Simulation summary

Calculations on Al on Si's site next to a vacancy of Si in diamond cubic Si (Fd-3m) (charge -2, spin 1/2, about C2h symmetry, nucleus: Si with 4 Si at 2.34 to 2.37 Å, 2.36 Å from the atom with the most spin, mean of 4 alike) with hybrid DFT (HSE06) yield a Voronoi atomic spin population ρ of 0.020 electrons, a PAW-sphere p spin population of the atom of 0.007 electrons and a N_d↑ − N_d↓ in the atom's PAW sphere of 0.001 electrons.